Computed values

At the r2SCAN+rVV10 level, Ca3SnTe4 in I4/mmm shows a formation enthalpy of -1.50 eV per atom. At the r2SCAN+rVV10 level, AlOsNaH₆ in F4̄3m, cubic shows a formation enthalpy of 0.03 eV per atom. At the r2SCAN meta-GGA level, Sn₄Hg₆Cs₃F₂₃ in C2/m, monoclinic shows a formation enthalpy of -2.38 eV per atom. In experiments on Mo2Na2O7 (Cmce), the formation enthalpy is -2245.1 kJ/mol (298 K). According to r2SCAN+rVV10, Mo₂Na₂O₇ in P2₁, monoclinic has a formation enthalpy of -2.19 eV per atom.